DFT results

Crystal	Space group	Theory	Remark	Formation energy [eV per atom]
La$_{2}$NiTiO$_{6}$	R-3, No. 148	HSE	not the ground state	-3.13